First-principles data

compound & space group & system & theory & remark & result \\
\hline
CH$_3$NCH* → CH$_3$NC* + H* on Ru(0001) & - & - & harmonic transition-state theory on r²SCAN+rVV10//rev-vdW-DF2 & the same calculation in rev-vdW-DF2 missed its lab check on barriers & log10(k$_1$/s⁻¹), forward step, T = 200 °C 7.4; log10(k$_1$/s⁻¹), forward step, T = 300 °C 8.5; log10(k$_1$/s⁻¹), forward step, T = 400 °C 9.3; log10(k$_{rev}$/s⁻¹) at 300 °C, per site at unit coverages 6.6 \\
thiospinel CuRh$_2$S$_4$ & - & at the r2SCAN equilibrium geometry & LAK & - & resistivity–mean free path product, constant-λ approximation 25.8 ×10⁻¹⁶ Ω m² \\
otherwise Cl-saturated Ge(001)(2×1) & - & reaction SiH4(g) → SiH3* + H* (dissociative adsorption) at the two atoms of one dimer (bare Ge and bare Ge), surface cell area 2.56 nm² & transition-state theory on HSE06-D3(BJ)//r²SCAN+rVV10 & r2SCAN+rVV10 missed its lab check on barriers & log10 of the number of barrier crossings per second per free site from the gas at 1 Torr, 300 °C 3.2; log10 of the number of barrier crossings per second per free site from the gas at 1 Torr, 400 °C 3.2; log10 of the number of barrier crossings per second per free site from the gas at 1 Torr, 500 °C 3.3 \\
grain-boundary O in bcc W, S3 (111)[1$\bar{1}$0] symmetric tilt boundary & - & 0.70 nm² per solute atom & r2SCAN & this method missed its lab check & min E$_{seg}$ vs. interstitial solute in bulk W (E$_{seg}$ < 0: segregation favored) -3.36 eV \\
amorphous InGaZnO_x (In/Ga/Zn molar ratio 4/1/1) & - & Ga atom (with a share of the trapped electrons; neighbours O at 1.83, 1.87 and 1.93 Å; nearest metal Zn at 2.74 Å; 1.57 Å from the defect) at an O vacancy (charge 0; the missing O was bonded to 1 In, 1 Ga and 2 Zn; nearest metals Ga at 1.6 Å, In at 1.7 Å, Zn at 2.4 Å, Zn at 2.5 Å and Zn at 3.5 Å) & r²SCAN ΔSCF & not checked against measurements; a learned potential made the glass & core-electron binding energy shift ΔCEBE of Ga 2p from the Ga mean in the defect-free film -0.34 eV \\
amorphous InGaZnO4 & - & O atom (bonded to 1 In, 1 Ga and 2 Zn; 2.90 Å from the defect) at an O vacancy holding one H (charge -1; as H on metal; the missing O was bonded to 1 Ga and 2 Zn; nearest metals Ga at 1.7 Å, Zn at 1.9 Å, Zn at 2.1 Å, Ga at 3.2 Å and Ga at 3.6 Å) & LAK on r²SCAN geometries & such values missed their lab check; a learned potential made the glass; it may ionize in a larger cell; metals trap two of the electrons, and in HSE06 such forms are almost never as stable as charge +1 & ¹⁷O quadrupole coupling C_Q (eQV_zz/h) -2.47 MHz \\
SiH2(NEt2)2 adsorbed on Mo(110), with half a layer of O in threefold hollows (2×1) & - & molecularly adsorbed at 0.55 per nm² & vdW-DF2 & at best metastable, as a reacted form is lower in r2SCAN+rVV10 & shortest H-Mo bond length between adsorbate and surface 2.04 Å \\
Zr dopant on the Al sublattice at the (10$\bar{1}$0)-plane 180° domain wall in wurtzite AlN & - & IDB* zigzag wall, q = +1, 185 Å² of wall per defect & r²SCAN+rVV10 & - & d$_{min}$(Zr) at the lowest-energy domain-wall site 2.03 Å; net Bader charge of Zr at its preferred position at the wall 2.32 e; shortest bond length of Zr in the energetically favoured domain 2.04 Å; Zr Bader charge in the more stable domain 2.30 e \\
α-cristobalite SiO2(101) with 4.9 single silanols per nm² & - & C atom (in C7H19HfN2O; bonded to 2 H, N and C; one of 2 alike) of the adsorbed product of the step O-Hf(NEtMe)3* + MeOH → O-Hf(NEtMe)2(OMe)* + HNEtMe (earlier: Hf(NEtMe)4 binds at O-H and loses NEtMe as HNEtMe), coverage 0.61 per nm² & r²SCAN on r²SCAN+rVV10 geometries & the product may have lower forms & Bader atomic charge q(C) in the electronic ground state 0.46 e; Bader charge on core-ionised C, counting the hole's positive charge -0.72 e; number of electrons gained by the adsorbate on core-hole formation from Bader analysis, which overestimates the charge transfer 0.07; spread of initial-state C 1s binding-energy shifts over like sites (maximum minus minimum) 0.14 eV \\
hydrogenated amorphous silicon (a-Si:H) containing 10% hydrogen (H$_{12}$Si$_{108}$ supercell) & - & reaction Si-Si + HF → Si-F + H-Si of one molecule with one Si-Si bond, at one 2.45 Å bond picked for a low transition state, with the attacked Si bonded to 4 Si, and the leaving Si to 4 Si at angles of 102°, 114° and 118° to the bond, at the transition state & r²SCAN+rVV10 & a learned potential made the glass; other bonds change too; the highest of 4 saddles; a higher saddle may lie on the way & Bader charge on Si at the site of attack 0.04 e; net atomic charge of the leaving Si from Bader analysis 0.08 e; net atomic charge of the molecule's F from Bader analysis -0.78 e; AIM charge on the hydrogen atom being transferred -0.13 e \\
surface reaction SiCl* + H* → HCl* + Si* on the Rh(111) surface & - & - & rev-vdW-DF2 & not checked against measurements & ΔE$_r$ (each adsorbed species calculated separately) 1.57 eV \\
LuIrSn & P-62m & r2SCAN structure & r²SCAN with spin–orbit coupling + Boltzmann transport with a constant mean free path & the same calculation in r2SCAN missed its lab check; a component's sign depends on the scattering that is assumed; so anisotropic that a polycrystal's value can lie far from the mean & ordinary R$_H$ at 295 K (H ∥ a, low-field limit, negative if electron-like) -0.925 ×10⁻¹⁰ m³/C; weak-field ordinary Hall constant at 295 K for a c-axis field (positive if hole-like) 12.9 ×10⁻¹⁰ m³/C; ordinary Hall effect (OHE) coefficient averaged over orientations at 295 K (weak field, negative for electrons) 3.67 ×10⁻¹⁰ m³/C \\
isolated neutral Sr–Xe atom pair & - & lowest unrestricted SCF solution located & scalar-relativistic r²SCAN & - & mean-square total spin ⟨S²⟩ at a distance of 2.4 Å 0.00; mean-square total spin ⟨S²⟩ at a distance of 2.6 Å 0.00; mean-square total spin ⟨S²⟩ at a distance of 2.8 Å 0.00; mean-square total spin ⟨S²⟩ at a distance of 3 Å 0.00; mean-square total spin ⟨S²⟩ at a distance of 3.25 Å 0.00; mean-square total spin ⟨S²⟩ at a distance of 3.5 Å 0.00 \\
m-HfO$_2$ & - & Te$_\text{O}$ center, O site with 3 Hf ligands, mean bond length 2.08 Å, net spin moment 1 μB when the charge is +1 and 0 μB when it is 0 & r2SCAN & it has rearranged away from the named sites; one charge is never the lowest (negative U); this method missed its lab check & donor level (+/0) above E$_v$ 2.00 eV; donor level (+/0) below E$_c$ 2.58 eV \\
4H-SiC & P63mc & B migration by the vacancy mechanism, path: the lowest for long-range travel within one plane, on Si's site, paired with a vacancy of Si, charge -2 & r2SCAN & the pair may not be bound; not checked against measurements & migration energy barrier 3.46 eV \\
wurtzite-type Ga$_{0.75}$Sc$_{0.25}$N with lanthanum substituted on 16.7% of the cation sites & - & zero pressure, one Ga$_{28}$Sc$_{12}$La$_8$N$_{48}$ SQS, single-domain state & LDA & not checked against measurements & piezoelectric modulus e$_{33}$ 1.83 C/m²; piezoelectric modulus e$_{31}$ -0.65 C/m²; piezoelectric modulus e$_{15}$ -0.51 C/m²; piezoelectric stress constant e$_{31}$,f of a clamped thin film -1.68 C/m² \\